Computed values

formula; theory; remark; ΔE_ads from the free atom (negative = exothermic) [eV]
single Co adatom on Ti-substituted Cu(111) (Ti in 1/4 of the top layer); r²SCAN+rVV10; "this method missed its lab check on metal adatoms; the adatom is metastable, as it's lower once it enters or rearranges the surface; functionals disagree on its spin; the added element's arrangement is assumed"; -3.373